At the binary-encounter-Bethe (BEB) theory on G0W0 levels//ωB97X-D3(BJ) level, gaseous FeF (name: iron monofluoride) (remark: not checked against measurements; a ground state's spin is unsure) shows a peak electron-impact TICS of 5.13 Å² and an energy of the electron-impact ionisation cross-section maximum of 98 eV.
According to binary-encounter-Bethe (BEB) theory on G0W0 levels//ωB97X-D3(BJ), gaseous GaH3(thf) (name: trihydrido(tetrahydrofuran)gallium) (remark: this method missed its lab check) has a peak electron-impact TICS of 16.6 Å².
At the binary-encounter-Bethe (BEB) theory on G0W0 levels//ωB97X-D3(BJ) level, gaseous Al(OEt)2 (name: diethoxoaluminium) (remark: this method missed its lab check) shows a peak electron-impact TICS of 18.4 Å².
At the binary-encounter-Bethe (BEB) theory on Hartree-Fock orbitals with an ωB97M-V threshold level, gaseous TeHBr (name: bromohydridotellurium) (remark: this method missed its lab check) shows a peak electron-impact TICS of 9.66 Å².
According to binary-encounter-Bethe (BEB) theory on G0W0 levels//ωB97X-D3(BJ), gaseous AlF3(NCMe) (name: (acetonitrile)trifluoroaluminium) (remark: this method missed its lab check) has a peak electron-impact TICS of 11.5 Å².
At the binary-encounter-Bethe (BEB) theory on G0W0 levels//ωB97X-D3(BJ) level, gaseous ZrCl3(NHtBu) (name: (tert-butylamido)trichlorozirconium) (remark: not checked against measurements) shows a peak electron-impact TICS of 28.2 Å² and an energy of the electron-impact ionisation cross-section maximum of 72 eV.
At the binary-encounter-Bethe (BEB) theory on Hartree-Fock orbitals with an ωB97M-V threshold level, gaseous PbI3 (name: lead triiodide) (remark: this method missed its lab check; too low, as an outer core shell is left out) shows a peak electron-impact TICS of 19.5 Å².
According to binary-encounter-Bethe (BEB) theory on G0W0 levels//ωB97X-D3(BJ), gaseous P(SiH3)2 (name: bis(silyl)phosphorus) (remark: this method missed its lab check) has a peak electron-impact TICS of 13.5 Å².
According to binary-encounter-Bethe (BEB) theory on G0W0 levels//ωB97X-D3(BJ), gaseous SnH3(NiPr2) (name: (diisopropylamido)trihydridotin) (remark: this method missed its lab check) has a peak electron-impact TICS of 25.6 Å².
At the binary-encounter-Bethe (BEB) theory on G0W0 levels//ωB97X-D3(BJ) level, gaseous Ge(CF3) (name: (trifluoromethyl)germanium) (remark: this method missed its lab check) shows a peak electron-impact TICS of 8.51 Å².
At the binary-encounter-Bethe (BEB) theory on Hartree-Fock orbitals with an ωB97M-V threshold level, gaseous InCl3(PMe3) (name: trichloro(trimethylphosphine)indium) (remark: this method missed its lab check) shows a peak electron-impact TICS of 24.0 Å².
At the binary-encounter-Bethe (BEB) theory on Hartree-Fock orbitals with an ωB97M-V threshold level, gaseous Co(CF3)(CO)4 (name: tetracarbonyl(trifluoromethyl)cobalt) (remark: not checked against measurements; its ionization threshold is unsure) shows a peak electron-impact TICS of 16.9 Å² and an energy of the electron-impact ionisation cross-section maximum of 114 eV.
According to binary-encounter-Bethe (BEB) theory on Hartree-Fock orbitals with an ωB97M-V threshold, gaseous SiH3(CH2SiMe3) (name: (trimethylsilylmethyl)silane) (remark: this method missed its lab check) has a peak electron-impact TICS of 18.7 Å².
According to binary-encounter-Bethe (BEB) theory on Hartree-Fock orbitals with an ωB97M-V threshold, gaseous SnMe(NH2) (name: amido(methyl)tin) (remark: this method missed its lab check) has a peak electron-impact TICS of 10.0 Å².
At the binary-encounter-Bethe (BEB) theory on G0W0 levels//ωB97X-D3(BJ) level, gaseous Fe(iPr-amd) (name: (N,N'-diisopropylacetamidinato)iron) (remark: not checked against measurements; a ground state's spin is unsure) shows a peak electron-impact TICS of 30.8 Å² and an energy of the electron-impact ionisation cross-section maximum of 76 eV.
According to binary-encounter-Bethe (BEB) theory on Hartree-Fock orbitals with an ωB97M-V threshold, gaseous As(SH) (name: (sulfanyl)arsenic) (remark: this method missed its lab check) has a peak electron-impact TICS of 8.20 Å².
According to binary-encounter-Bethe (BEB) theory on G0W0 levels//ωB97X-D3(BJ), gaseous SiH2ClI (name: chloroiodosilane) (remark: this method missed its lab check) has a peak electron-impact TICS of 12.7 Å².
According to binary-encounter-Bethe (BEB) theory on G0W0 levels//ωB97X-D3(BJ), gaseous C2H5Br (name: bromoethane) (remark: this method missed its lab check) has a peak electron-impact TICS of 10.3 Å².
According to binary-encounter-Bethe (BEB) theory on Hartree-Fock orbitals with an ωB97M-V threshold, gaseous BMe(OiPr) (name: isopropoxo(methyl)boron) (remark: this method missed its lab check) has a peak electron-impact TICS of 14.0 Å².
According to binary-encounter-Bethe (BEB) theory on Hartree-Fock orbitals with an ωB97M-V threshold, gaseous Al(NH2)3 (name: triamidoaluminium) (remark: this method missed its lab check) has a peak electron-impact TICS of 10.8 Å².
At the binary-encounter-Bethe (BEB) theory on G0W0 levels//ωB97X-D3(BJ) level, gaseous TaI3 (name: tantalum triiodide) (remark: not checked against measurements; a ground state's spin is unsure) shows a peak electron-impact TICS of 22.2 Å² and an energy of the electron-impact ionisation cross-section maximum of 54 eV.
At the binary-encounter-Bethe (BEB) theory on G0W0 levels//ωB97X-D3(BJ) level, gaseous SiCl3(SH) (name: trichloro(sulfanyl)silane) (remark: this method missed its lab check) shows a peak electron-impact TICS of 16.6 Å².
According to binary-encounter-Bethe (BEB) theory on G0W0 levels//ωB97X-D3(BJ), gaseous Ge(NMe2)3 (name: tris(dimethylamido)germanium) (remark: this method missed its lab check) has a peak electron-impact TICS of 30.5 Å².
According to binary-encounter-Bethe (BEB) theory on Hartree-Fock orbitals with an ωB97M-V threshold, gaseous In(allyl)3 (name: tris(allyl)indium) (remark: this method missed its lab check) has a peak electron-impact TICS of 26.8 Å².
At the binary-encounter-Bethe (BEB) theory on Hartree-Fock orbitals with an ωB97M-V threshold level, gaseous GeHEt2 (name: diethylhydridogermanium) (remark: this method missed its lab check) shows a peak electron-impact TICS of 15.2 Å².
According to binary-encounter-Bethe (BEB) theory on G0W0 levels//ωB97X-D3(BJ), gaseous MoCpH2 (name: (cyclopentadienyl)dihydridomolybdenum) (remark: not checked against measurements) has a peak electron-impact TICS of 18.7 Å² and an energy of the electron-impact ionisation cross-section maximum of 68 eV.
At the binary-encounter-Bethe (BEB) theory on Hartree-Fock orbitals with an ωB97M-V threshold level, gaseous SeMe(CF3) (name: methyl(trifluoromethyl)selenium) (remark: this method missed its lab check) shows a peak electron-impact TICS of 10.4 Å².
According to binary-encounter-Bethe (BEB) theory on Hartree-Fock orbitals with an ωB97M-V threshold, gaseous CF2BrCF2Br (name: 1,2-dibromotetrafluoroethane) (remark: this method missed its lab check) has a peak electron-impact TICS of 13.0 Å².
According to binary-encounter-Bethe (BEB) theory on G0W0 levels//ωB97X-D3(BJ), gaseous RuCpMe (name: (cyclopentadienyl)(methyl)ruthenium) (remark: not checked against measurements) has a peak electron-impact TICS of 23.6 Å² and an energy of the electron-impact ionisation cross-section maximum of 70 eV.
At the binary-encounter-Bethe (BEB) theory on Hartree-Fock orbitals with an ωB97M-V threshold level, gaseous CFBr2I (name: dibromofluoroiodomethane) (remark: this method missed its lab check) shows a peak electron-impact TICS of 14.6 Å².
According to binary-encounter-Bethe (BEB) theory on G0W0 levels//ωB97X-D3(BJ), gaseous Mo(NtBu)2F2 (name: bis(tert-butylimido)difluoromolybdenum) (remark: not checked against measurements) has a peak electron-impact TICS of 33.6 Å² and an energy of the electron-impact ionisation cross-section maximum of 80 eV.
According to binary-encounter-Bethe (BEB) theory on Hartree-Fock orbitals with an ωB97M-V threshold, gaseous AsCl2(NEtMe) (name: dichloro(ethylmethylamino)arsine) (remark: this method missed its lab check) has a peak electron-impact TICS of 19.5 Å².